We ran optPBE-vdW on the (100) surface of CdZnO2 [Pna21] (5.9 Å film) and found that its electron affinity is 4.90 eV.
We ran optB86b-vdW on the (100) Be<sub>2</sub>N<sub>2</sub>Sr surface [I4/mcm] (11.2 Å film) and found that its electron affinity is 3.16 eV.
When the (010) surface of brookite TiO2 [Pbca] (13.8 Å film) is calculated with LDA, the electron affinity is 5.86 eV. As measured, TiO2 (rutile, P42/mnm) has an electron affinity of 4 eV (single crystal, derived from Au barrier height, assuming effective mass 9 m0, Au Schottky barrier).
When the (11-20) surface of CaTlSbCl6 [P312] (10.5 Å film) is calculated with HSE06, the electron affinity is 3.28 eV.